Relaxed structures from a DFT study of these cases:
- the Ta-C pair (Ta on Mo's site and interstitial C) in Mo (Im-3m); 108-site supercell
- Ta on Mo's site in Mo (Im-3m); 108-site supercell
- interstitial C in Mo (Im-3m); 108-site supercell

They can include metastable forms, forms that only their symmetry keeps from distorting, and reference structures, such as a clean host or a free molecule. Many lattices were held, and may come from another functional. Learned potentials proposed many of the starting structures, and made any amorphous part.

A supercell with Ta in place of Mo (107 Mo and 1 Ta atoms), relaxed in r2SCAN:
108
Lattice="0 -9.4647 -9.4647 9.4647 -9.4647 0 -9.4647 -9.4647 0" pbc="T T T"
Ta -1.577 -23.662 -7.887
Mo 1.583 -23.662 -7.887
Mo -4.736 -20.503 -7.887
Mo -1.577 -20.501 -7.887
Mo 1.581 -20.503 -7.887
Mo 4.733 -20.507 -7.887
Mo -7.884 -17.355 -7.887
Mo -4.732 -17.352 -7.887
Mo -1.577 -17.35 -7.887
Mo 1.577 -17.352 -7.887
Mo 4.729 -17.355 -7.887
Mo 7.887 -17.358 -7.887
Mo -4.73 -14.197 -7.887
Mo -1.577 -14.197 -7.887
Mo 1.576 -14.197 -7.887
Mo 4.727 -14.197 -7.887
Mo -1.577 -11.044 -7.887
Mo 1.577 -11.042 -7.887
Mo 0.013 -22.071 -6.297
Mo -3.155 -18.926 -6.31
Mo 0 -18.926 -6.31
Mo 3.155 -18.929 -6.31
Mo -6.306 -15.774 -6.31
Mo -3.154 -15.774 -6.31
Mo -0.001 -15.774 -6.31
Mo 3.151 -15.774 -6.31
Mo 6.297 -15.787 -6.297
Mo -6.306 -12.62 -6.31
Mo -3.154 -12.62 -6.31
Mo -0.001 -12.62 -6.31
Mo 3.151 -12.62 -6.31
Mo 6.297 -12.607 -6.297
Mo -3.155 -9.468 -6.31
Mo 0 -9.468 -6.31
Mo 3.155 -9.465 -6.31
Mo 0.013 -6.323 -6.297
Mo -1.577 -20.503 -4.729
Mo 1.576 -20.508 -4.734
Mo -4.733 -17.353 -4.732
Mo -1.577 -17.352 -4.733
Mo 1.578 -17.353 -4.732
Mo 4.734 -17.35 -4.734
Mo -7.884 -14.197 -4.729
Mo -4.732 -14.197 -4.733
Mo -1.577 -14.197 -4.734
Mo 1.577 -14.197 -4.733
Mo 4.729 -14.197 -4.729
Mo 7.887 -14.197 -4.727
Mo -4.733 -11.041 -4.732
Mo -1.577 -11.042 -4.733
Mo 1.578 -11.041 -4.732
Mo 4.734 -11.044 -4.734
Mo -1.577 -7.891 -4.729
Mo 1.576 -7.886 -4.734
Mo -0.001 -18.929 -3.155
Mo -3.155 -15.774 -3.159
Mo 0 -15.774 -3.159
Mo 3.155 -15.774 -3.155
Mo -6.31 -12.62 -3.155
Mo -3.155 -12.62 -3.159
Mo 0 -12.62 -3.159
Mo 3.155 -12.62 -3.155
Mo 6.31 -12.62 -3.151
Mo -6.31 -9.465 -3.155
Mo -3.154 -9.465 -3.155
Mo -0.001 -9.465 -3.155
Mo 3.155 -9.465 -3.155
Mo 6.31 -9.465 -3.155
Mo -3.155 -6.31 -3.151
Mo 0 -6.31 -3.151
Mo 3.155 -6.309 -3.155
Mo 0 -3.155 -3.151
Mo -1.577 -17.355 -1.581
Mo 1.576 -17.35 -1.576
Mo -4.736 -14.197 -1.581
Mo -1.577 -14.197 -1.583
Mo 1.581 -14.197 -1.581
Mo 4.733 -14.197 -1.577
Mo -7.887 -11.041 -1.578
Mo -4.731 -11.044 -1.576
Mo -1.577 -11.039 -1.581
Mo 1.576 -11.044 -1.576
Mo 4.732 -11.041 -1.578
Mo 7.887 -11.042 -1.577
Mo -4.733 -7.888 -1.578
Mo -1.577 -7.887 -1.577
Mo 1.578 -7.888 -1.578
Mo 4.734 -7.886 -1.576
Mo -1.577 -4.732 -1.576
Mo 1.577 -4.732 -1.577
Mo 0.013 -15.787 -0.013
Mo -3.168 -12.607 -0.013
Mo 0.013 -12.607 -0.013
Mo 3.159 -12.62 0
Mo -6.31 -9.465 0.001
Mo -3.155 -9.461 0
Mo 0 -9.461 0
Mo 3.155 -9.465 0.001
Mo 6.31 -9.468 0
Mo -6.306 -6.31 0
Mo -3.154 -6.309 0.001
Mo -0.001 -6.309 0.001
Mo 3.151 -6.31 0
Mo 6.297 -6.323 -0.013
Mo -3.154 -3.156 0.001
Mo -0.001 -3.156 0.001
Mo 3.151 -3.155 0
Mo 0 -0.004 0

A supercell with Ta in place of Mo and interstitial C (1 C, 107 Mo and 1 Ta atoms), relaxed in r2SCAN:
109
Lattice="0 -9.4647 -9.4647 9.4647 -9.4647 0 -9.4647 -9.4647 0" pbc="T T T"
Mo 3.137 -25.235 -9.463
Mo 3.173 -15.771 -9.463
Mo -3.125 -25.23 -9.435
Mo -0.03 -25.23 -9.435
Mo 1.581 -23.632 -7.887
Ta -1.577 -23.294 -7.887
Mo -4.745 -20.475 -7.887
Mo 1.59 -20.475 -7.887
Mo 4.725 -20.531 -7.887
Mo -1.577 -20.392 -7.887
Mo 7.887 -17.745 -7.887
Mo -7.887 -17.379 -7.887
Mo 4.732 -17.379 -7.887
Mo -4.743 -17.339 -7.887
Mo -1.577 -17.322 -7.887
Mo 1.588 -17.339 -7.887
C 7.887 -15.822 -7.887
Mo -4.74 -14.205 -7.887
Mo -1.577 -14.228 -7.887
Mo 1.585 -14.205 -7.887
Mo 4.729 -14.168 -7.887
Mo -1.577 -11.16 -7.887
Mo 1.584 -11.066 -7.887
Mo -0.03 -25.23 -6.339
Mo 0.048 -22.004 -6.262
Mo -6.306 -18.923 -6.308
Mo -3.159 -18.892 -6.306
Mo 0.004 -18.892 -6.306
Mo 3.151 -18.923 -6.308
Mo -6.328 -15.771 -6.311
Mo -3.162 -15.77 -6.303
Mo 0.007 -15.77 -6.303
Mo 3.173 -15.771 -6.311
Mo 6.339 -15.766 -6.339
Mo -6.302 -12.618 -6.307
Mo -3.158 -12.644 -6.307
Mo 0.003 -12.644 -6.307
Mo 3.147 -12.618 -6.307
Mo 6.262 -12.539 -6.262
Mo -3.187 -9.52 -6.277
Mo 0.033 -9.52 -6.277
Mo -1.577 -20.475 -4.72
Mo 1.584 -20.497 -4.726
Mo -4.739 -17.345 -4.726
Mo -1.577 -17.339 -4.722
Mo 1.584 -17.345 -4.726
Mo 4.735 -17.35 -4.735
Mo -7.885 -14.2 -4.73
Mo -4.737 -14.203 -4.728
Mo -1.577 -14.205 -4.724
Mo 1.582 -14.203 -4.728
Mo 4.73 -14.2 -4.73
Mo 7.887 -14.168 -4.729
Mo -4.742 -11.051 -4.723
Mo -1.577 -11.066 -4.725
Mo 1.587 -11.051 -4.723
Mo 4.726 -11.033 -4.726
Mo -1.577 -7.914 -4.732
Mo 1.575 -7.885 -4.735
Mo -3.157 -18.923 -3.159
Mo 0.002 -18.923 -3.159
Mo 3.155 -18.922 -3.155
Mo -6.31 -15.769 -3.155
Mo 3.155 -15.769 -3.155
Mo 6.311 -15.771 -3.173
Mo -6.31 -12.617 -3.155
Mo -3.158 -12.618 -3.163
Mo 0.003 -12.618 -3.163
Mo 3.155 -12.617 -3.155
Mo -3.157 -9.458 -3.151
Mo 0.002 -9.458 -3.151
Mo 3.155 -9.457 -3.155
Mo -0.001 -6.306 -3.173
Mo -3.153 -15.771 -3.137
Mo -0.001 -15.771 -3.137
Mo 6.307 -12.618 -3.147
Mo 0.003 -3.153 -3.147
Mo -1.577 -17.379 -1.578
Mo 1.575 -17.35 -1.575
Mo -4.735 -14.2 -1.58
Mo -1.577 -14.168 -1.581
Mo 1.58 -14.2 -1.58
Mo 4.728 -14.203 -1.582
Mo -7.878 -11.051 -1.587
Mo 4.723 -11.051 -1.587
Mo 7.887 -11.066 -1.584
Mo -4.739 -11.033 -1.584
Mo -1.577 -11.011 -1.59
Mo 1.584 -11.033 -1.584
Mo -4.739 -7.881 -1.584
Mo -1.577 -7.875 -1.588
Mo 1.584 -7.881 -1.584
Mo 4.735 -7.885 -1.575
Mo -1.577 -4.741 -1.585
Mo 1.582 -4.738 -1.582
Mo 3.163 -12.618 -0.003
Mo -3.203 -12.539 -0.048
Mo 0.048 -12.539 -0.048
Mo -9.432 -9.52 -0.033
Mo -6.306 -9.458 -0.002
Mo 3.151 -9.458 -0.002
Mo 6.277 -9.52 -0.033
Mo -3.159 -9.427 -0.004
Mo 0.004 -9.427 -0.004
Mo -3.162 -6.305 -0.007
Mo 0.007 -6.305 -0.007
Mo -3.158 -3.179 -0.003
Mo 0.003 -3.179 -0.003
Mo 3.147 -3.153 -0.003

A supercell with Ta in place of Mo and interstitial C (1 C, 107 Mo and 1 Ta atoms), relaxed in r2SCAN:
109
Lattice="0 -9.4647 -9.4647 9.4647 -9.4647 0 -9.4647 -9.4647 0" pbc="T T T"
Mo 3.154 -22.081 -9.458
Mo -6.314 -18.934 -9.458
Mo -3.155 -18.934 -9.455
Mo 0.003 -18.93 -9.458
Mo -6.315 -15.775 -9.455
Mo 0.01 -15.774 -9.454
Mo -3.154 -12.61 -9.454
Mo 0.004 -12.616 -9.457
Mo -3.154 -15.773 -9.435
Ta -1.616 -23.7 -7.887
Mo 1.562 -23.663 -7.887
Mo -4.734 -20.523 -7.887
Mo -1.579 -20.523 -7.887
Mo 1.58 -20.505 -7.887
Mo 4.733 -20.488 -7.887
Mo -7.904 -17.354 -7.887
Mo -4.741 -17.36 -7.887
Mo -1.571 -17.359 -7.887
Mo 1.596 -17.352 -7.887
Mo 4.762 -17.322 -7.887
Mo 7.851 -17.337 -7.887
C 6.278 -15.806 -7.887
Mo -4.739 -14.191 -7.887
Mo -1.571 -14.19 -7.887
Mo 1.592 -14.199 -7.887
Mo 4.747 -14.233 -7.887
Mo -1.58 -11.028 -7.887
Mo 1.577 -11.043 -7.887
Mo 0.011 -22.073 -6.296
Mo 3.154 -22.081 -6.317
Mo -3.155 -18.934 -6.32
Mo 0.003 -18.93 -6.317
Mo 3.152 -18.932 -6.309
Mo -6.315 -15.775 -6.32
Mo -3.154 -15.773 -6.34
Mo 0.01 -15.774 -6.32
Mo 3.153 -15.775 -6.283
Mo -3.154 -12.61 -6.32
Mo 0.004 -12.616 -6.317
Mo 3.151 -12.62 -6.31
Mo 6.297 -12.607 -6.274
Mo -3.155 -9.467 -6.283
Mo 0 -9.469 -6.31
Mo 3.15 -9.469 -6.316
Mo 0.012 -6.323 -6.274
Mo 6.308 -15.776 -5.938
Mo -4.737 -17.357 -4.757
Mo -1.574 -17.356 -4.758
Mo -4.737 -14.194 -4.758
Mo -1.574 -14.194 -4.762
Mo -1.575 -20.5 -4.731
Mo 1.574 -20.51 -4.735
Mo 1.573 -17.357 -4.734
Mo 4.704 -17.38 -4.679
Mo -7.881 -14.195 -4.731
Mo 1.574 -14.194 -4.735
Mo 4.702 -14.17 -4.675
Mo 7.916 -14.168 -4.67
Mo -4.737 -11.046 -4.734
Mo -1.575 -11.046 -4.735
Mo 1.578 -11.042 -4.731
Mo 4.731 -11.04 -4.735
Mo -1.55 -7.918 -4.675
Mo 1.58 -7.889 -4.735
Mo -3.154 -15.773 -3.269
Mo -3.154 -18.936 -3.178
Mo 0.008 -18.938 -3.166
Mo -6.316 -15.774 -3.178
Mo 0.007 -15.775 -3.182
Mo -6.318 -12.612 -3.166
Mo -3.155 -12.612 -3.182
Mo 0.006 -12.613 -3.168
Mo 3.147 -9.472 -3.165
Mo 3.148 -15.774 -3.131
Mo 3.147 -12.612 -3.144
Mo 6.309 -12.612 -3.128
Mo -6.317 -9.472 -3.145
Mo -3.154 -9.471 -3.131
Mo 0.008 -9.473 -3.144
Mo 0.007 -6.31 -3.128
Mo 0.006 -3.149 -3.141
Mo -3.154 -6.309 -3.041
Mo -1.55 -17.383 -1.635
Mo 1.58 -17.354 -1.574
Mo -4.763 -14.17 -1.635
Mo -1.549 -14.168 -1.64
Mo 1.584 -14.195 -1.579
Mo 4.728 -14.194 -1.552
Mo -7.887 -11.042 -1.579
Mo -4.734 -11.04 -1.574
Mo -1.575 -11.036 -1.579
Mo 1.574 -11.045 -1.575
Mo 4.727 -11.046 -1.576
Mo 7.89 -11.046 -1.575
Mo -4.737 -7.892 -1.553
Mo -1.574 -7.891 -1.552
Mo 1.573 -7.892 -1.576
Mo 4.704 -7.915 -1.63
Mo 1.574 -4.73 -1.575
Mo -1.574 -4.729 -1.548
Mo -3.156 -15.776 -0.371
Mo 0.012 -15.788 -0.036
Mo -3.168 -12.607 -0.036
Mo 0.011 -12.609 -0.014
Mo 3.152 -9.468 -0.001
Mo 6.31 -9.467 -0.027
Mo 3.153 -6.31 -0.027
Mo 3.151 -3.155 0
Mo 0 -0.004 0

A supercell with Ta in place of Mo and interstitial C (1 C, 107 Mo and 1 Ta atoms), relaxed in r2SCAN:
109
Lattice="0 -9.4647 -9.4647 9.4647 -9.4647 0 -9.4647 -9.4647 0" pbc="T T T"
Mo -6.306 -18.933 -9.463
Mo 3.151 -18.933 -9.463
Mo -6.304 -15.771 -9.462
Mo 3.149 -15.771 -9.462
Mo -3.158 -12.625 -9.462
Mo 0.003 -12.625 -9.462
Mo -3.158 -18.93 -9.439
Mo 0.004 -18.93 -9.439
Mo -3.158 -15.771 -9.438
Mo 0.003 -15.771 -9.438
Mo 7.887 -17.355 -8.261
Ta -1.577 -23.668 -7.907
Mo 1.582 -23.662 -7.887
Mo -4.74 -20.508 -7.881
Mo -1.577 -20.513 -7.877
Mo 1.586 -20.508 -7.881
Mo 4.733 -20.507 -7.887
Mo -7.884 -17.355 -7.913
Mo -4.742 -17.352 -7.878
Mo -1.577 -17.351 -7.858
Mo 1.587 -17.352 -7.878
Mo 4.729 -17.355 -7.913
Mo -4.736 -14.193 -7.88
Mo -1.577 -14.187 -7.878
Mo 1.581 -14.193 -7.88
Mo 4.728 -14.197 -7.887
Mo -1.577 -11.043 -7.913
Mo 1.577 -11.043 -7.887
Mo 0.011 -22.09 -6.297
Mo -3.162 -18.933 -6.31
Mo 0.008 -18.933 -6.31
Mo 3.174 -18.927 -6.311
Mo -6.327 -15.775 -6.31
Mo -3.162 -15.767 -6.311
Mo 0.007 -15.767 -6.311
Mo 3.172 -15.775 -6.31
Mo 6.334 -15.82 -6.296
Mo -6.305 -12.62 -6.31
Mo -3.152 -12.601 -6.311
Mo -0.003 -12.601 -6.311
Mo 3.151 -12.62 -6.31
Mo 6.298 -12.625 -6.297
Mo 3.135 -9.463 -6.311
Mo -3.12 -9.433 -6.311
Mo -0.035 -9.433 -6.311
C -1.577 -7.891 -6.311
Mo -0.024 -6.355 -6.296
Mo -1.577 -17.352 -4.763
Mo -1.577 -20.512 -4.739
Mo 1.58 -20.513 -4.741
Mo -4.743 -17.352 -4.742
Mo 1.588 -17.352 -4.742
Mo 4.734 -17.35 -4.708
Mo -7.885 -14.197 -4.729
Mo -4.737 -14.192 -4.74
Mo -1.577 -14.188 -4.744
Mo 1.582 -14.192 -4.74
Mo 4.73 -14.197 -4.729
Mo 7.887 -14.195 -4.699
Mo -4.733 -11.042 -4.732
Mo -1.577 -11.042 -4.708
Mo 1.578 -11.042 -4.732
Mo 4.729 -11.048 -4.741
Mo 1.576 -7.886 -4.708
Mo -1.577 -7.887 -4.361
Mo -3.158 -18.934 -3.181
Mo 0.003 -18.934 -3.181
Mo 3.152 -18.932 -3.158
Mo -6.307 -15.77 -3.158
Mo -3.158 -15.771 -3.186
Mo 0.003 -15.771 -3.186
Mo 3.152 -15.77 -3.158
Mo -9.461 -12.616 -3.152
Mo -6.309 -12.62 -3.155
Mo -3.158 -12.624 -3.162
Mo 0.003 -12.624 -3.162
Mo 3.154 -12.62 -3.155
Mo 6.307 -12.616 -3.152
Mo 3.158 -9.467 -3.158
Mo -3.182 -9.494 -3.099
Mo 0.027 -9.494 -3.099
Mo -3.183 -6.281 -3.096
Mo 0.028 -6.281 -3.096
Mo -1.577 -17.355 -1.694
Mo 1.584 -17.351 -1.601
Mo -4.743 -14.19 -1.591
Mo -1.577 -14.19 -1.606
Mo 1.588 -14.19 -1.591
Mo 4.725 -14.189 -1.566
Mo -4.738 -11.052 -1.566
Mo 1.583 -11.052 -1.566
Mo -7.878 -11.05 -1.589
Mo -1.577 -11.046 -1.557
Mo 4.724 -11.05 -1.589
Mo 7.887 -11.05 -1.601
Mo -4.74 -7.888 -1.554
Mo 1.585 -7.888 -1.554
Mo 4.726 -7.886 -1.601
Mo -1.577 -4.725 -1.551
Mo 1.585 -4.725 -1.566
Mo -1.577 -7.887 -1.464
Mo -3.194 -15.759 -0.069
Mo 0.039 -15.759 -0.069
Mo -9.436 -9.498 -0.056
Mo 6.281 -9.498 -0.056
Mo -3.17 -12.606 -0.012
Mo 0.016 -12.606 -0.012
Mo 3.159 -12.62 0
Mo 3.151 -3.155 0

A supercell with Ta in place of Mo and interstitial C (1 C, 107 Mo and 1 Ta atoms), relaxed in r2SCAN:
109
Lattice="0 -9.4647 -9.4647 9.4647 -9.4647 0 -9.4647 -9.4647 0" pbc="T T T"
Mo 6.301 -22.076 -9.463
Mo -9.44 -18.938 -9.464
Mo -6.299 -18.939 -9.463
Mo 3.129 -18.929 -9.463
Mo -3.184 -15.773 -9.463
Mo -0.115 -15.773 -9.463
Mo 2.777 -15.773 -9.463
C 4.722 -15.767 -9.457
Mo -0.025 -12.612 -9.463
Mo 3.126 -12.619 -9.464
Mo 1.611 -23.659 -7.884
Ta -1.519 -23.633 -7.858
Mo -4.735 -20.522 -7.889
Mo -1.58 -20.498 -7.885
Mo 1.584 -20.507 -7.884
Mo 4.734 -20.487 -7.889
Mo -7.858 -17.358 -7.883
Mo -4.731 -17.359 -7.879
Mo -1.603 -17.354 -7.883
Mo 1.522 -17.38 -7.858
Mo 7.944 -17.382 -7.861
Mo 4.731 -17.318 -7.923
Mo -4.73 -14.189 -7.879
Mo -1.603 -14.193 -7.883
Mo 1.521 -14.167 -7.857
Mo 4.73 -14.229 -7.919
Mo -1.579 -11.046 -7.884
Mo 1.58 -11.038 -7.883
Mo 0.023 -22.065 -6.29
Mo -3.161 -18.929 -6.305
Mo -0.01 -18.933 -6.302
Mo 3.156 -18.928 -6.31
Mo -9.428 -15.788 -6.288
Mo -6.295 -15.774 -6.3
Mo -3.164 -15.773 -6.301
Mo -0.025 -15.773 -6.303
Mo 3.126 -15.773 -6.309
Mo 6.324 -15.784 -6.301
Mo -6.301 -12.615 -6.305
Mo -3.161 -12.615 -6.305
Mo -0.011 -12.611 -6.302
Mo 3.152 -12.619 -6.309
Mo 6.298 -12.605 -6.295
Mo -3.155 -9.467 -6.311
Mo 0.01 -9.475 -6.302
Mo 3.162 -9.468 -6.305
Mo 4.734 -17.348 -4.753
Mo -1.577 -20.503 -4.729
Mo 1.578 -20.507 -4.732
Mo -4.732 -17.351 -4.712
Mo -1.579 -17.355 -4.737
Mo 1.581 -17.355 -4.728
Mo -7.881 -14.193 -4.732
Mo -4.731 -14.199 -4.712
Mo -1.579 -14.194 -4.736
Mo 1.58 -14.193 -4.728
Mo 4.73 -14.199 -4.747
Mo 7.885 -14.195 -4.724
Mo -4.732 -11.041 -4.731
Mo -1.577 -11.043 -4.733
Mo 1.578 -11.041 -4.731
Mo 4.735 -11.044 -4.735
Mo -1.58 -7.894 -4.726
Mo 1.579 -7.889 -4.737
Mo -0.01 -22.076 -3.159
Mo 0.012 -18.938 -3.163
Mo -3.13 -15.774 -3.16
Mo 0.025 -15.773 -3.164
Mo 3.165 -15.773 -3.164
Mo 6.301 -15.774 -3.161
Mo -6.309 -12.62 -3.154
Mo -3.155 -12.62 -3.158
Mo 0.01 -12.611 -3.165
Mo 3.162 -12.615 -3.159
Mo 6.304 -12.615 -3.154
Mo -6.302 -9.469 -3.159
Mo -3.161 -9.469 -3.159
Mo -0.01 -9.472 -3.162
Mo 3.156 -9.463 -3.153
Mo 6.309 -9.465 -3.155
Mo -0.024 -6.309 -3.157
Mo 3.129 -6.308 -3.154
Mo -1.516 -17.388 -1.614
Mo 1.604 -17.354 -1.58
Mo -1.52 -14.171 -1.607
Mo 1.607 -14.193 -1.584
Mo 4.733 -14.189 -1.584
Mo -4.731 -11.063 -1.573
Mo -7.884 -11.038 -1.58
Mo -1.58 -11.036 -1.584
Mo 1.579 -11.047 -1.579
Mo 4.732 -11.022 -1.576
Mo 7.886 -11.047 -1.58
Mo -4.732 -7.895 -1.585
Mo -1.604 -7.891 -1.581
Mo 1.522 -7.917 -1.607
Mo -1.603 -4.729 -1.579
Mo 1.522 -4.703 -1.606
Mo -4.734 -14.233 -1.543
Mo 4.735 -7.849 -1.54
Mo -2.795 -15.809 -0.035
Mo 0.121 -15.781 -0.007
Mo -3.141 -12.611 -0.01
Mo 0.037 -12.598 -0.013
Mo 3.169 -12.61 0.001
Mo -3.164 -9.47 0
Mo -0.024 -9.467 0.001
Mo 6.334 -9.47 0.001
Mo -6.276 -6.309 0.001
